First-principles data

## calcite-type FeBO3 (R-3c), Mn substituting for Fe, 1 in 8
PBEsol results
a-axis length: 4.601 Å
c: 14.31 Å
average distance from the dopant site to its 6 nearest neighbors: 1.935 Å
lattice volume change on a per-atom basis: -0.570 %

## ordered InSe0.5S0.5 (#160)
PBE+D3(BJ) results
a-axis length: 3.960 Å
c: 24.54 Å
density: 5.094 g/cm^3
mean distance to the closest neighbouring atom: 2.598 Å
average interlayer spacing: 8.178 Å